Computed values

formula, space group, case, theory, remark, result
MoCoPt2, #25, spins up-down-up-down, HISS, -, density of states N(E) averaged over approximately E_F ± 0.4 eV 0.369 states/eV per atom; maximum site-projected spin moment 2.487 Bohr magnetons
Hf2TaCo9, #166, +2.25% biaxial strain in the (0001) plane, rMS-RPBEl, -, density of states N(E) averaged over approximately E_F ± 0.4 eV 1.406 states/eV per atom
Cr4Ge2CN, P-3m1, spins ferromagnetic, v2-sregTM, -, density of states N(E) averaged over approximately E_F ± 0.4 eV 0.753 states/eV per atom; spin polarization ratio near the Fermi energy 21.86 %; maximum site-projected spin moment 2.239 Bohr magnetons
CaCoNiSiGe, #99, -, vdW-DF2, -, density of states N(E) averaged over approximately E_F ± 0.4 eV 0.666 states/eV per atom
ordered VSe1.5Te0.5, #187, -, r²SCAN, -, density of states N(E) averaged over approximately E_F ± 0.4 eV 0.325 states/eV per atom; spin polarization ratio near the Fermi energy 10.54 %; maximum site-projected spin moment 1.190 Bohr magnetons
SrCuO6I, #163, -3% biaxial strain in the (0001) plane, MN12-L, "doubtful: the average over energy may be far from the value at the Fermi level itself, and can even change the other way", density of states N(E) averaged over approximately E_F ± 0.4 eV 0.541 states/eV per atom
C10H12Cl2AgN4O2, #2, -, LDA, "doubtful: the average over energy may be far from the value at the Fermi level itself, and can even change the other way", density of states N(E) averaged over approximately E_F ± 0.4 eV 0.088 states/eV per atom
AlC4O2F2, #2, on the lattice of TlC4O2F2, PBEsol, -, density of states N(E) averaged over approximately E_F ± 0.4 eV 0.180 states/eV per atom
Ba4Rh2AgAuN2, I4/mmm, -, r²SCAN, -, density of states N(E) averaged over approximately E_F ± 0.4 eV 0.398 states/eV per atom
CaMg5ZnCu, #12, -, HSE12s, -, density of states N(E) averaged over approximately E_F ± 0.4 eV 0.393 states/eV per atom
La6Bi3PSe2, #12, -, HSE12, -, density of states N(E) averaged over approximately E_F ± 0.4 eV 0.285 states/eV per atom
low-temperature monoclinic BaBiO3, #14, -, LDA, -, density of states N(E) averaged over approximately E_F ± 0.4 eV 0.092 states/eV per atom